When Rh(Si) in TiSi2 in Cmcm, #63 (most stable of the symmetry-inequivalent sites) is calculated with PBEsol on r²SCAN geometries (remark: not checked against measurements), the solution energy (against bulk Rh and bulk Si) is -0.61 eV.

When a Zn atom (with a share of the trapped electrons; neighbours O at 1.93, 2.03 and 2.35 Å; nearest metal Zn at 2.45 Å; 1.66 Å from the defect) at an O vacancy holding one H (charge -1; as H on metal; the missing O was bonded to 1 Ga and 3 Zn; nearest metals Zn at 1.7 Å, Ga at 1.9 Å, Zn at 1.9 Å, Zn at 2.0 Å and Zn at 3.5 Å) in amorphous GaZnO_x (Ga/Zn = 1/2) is calculated with r2SCAN meta-GGA (remark: such values missed their lab check; a learned potential made the glass; it may ionize in a larger cell; metals trap two of the electrons, and in HSE06 such forms are almost never as stable as charge +1), the quadrupole coupling C_Q of ⁶⁷Zn is 30.9 MHz and the field-gradient asymmetry η is 0.40.